DFT results

Within DFT (r2SCAN), Ba₂ZnP₂ [Ibam] is found to have a formation energy of -1.10 eV per atom.
bismuth oxyfluoride (BiOF) [P4₁22] was studied in DFT (r2SCAN), where its formation energy equals -1.83 eV per atom.